{"compound": "AlTiTaO6", "space_group": "P42nm", "system": "(100) surface, 4.6 Å film", "method": "PBEsol+DMFT", "largest lasting moment of a d shell in the paramagnet [μB]": 0.000, "largest instantaneous moment of a d shell [μB]": 1.193}